DFT results

AgAsF₆Se₃ (space group C2/m) was studied in r2SCAN+rVV10 shifted to the HSE06 gap, where its zero-frequency electronic refractive index equals 2.03, its high-frequency dielectric constant ε∞ equals 4.11, its optical constant n at 589 nm equals 2.12, its birefringence in the long-wavelength limit equals 0.186, its refractive-index anisotropy at 589 nm equals 0.210 and its Abbe value equals 13.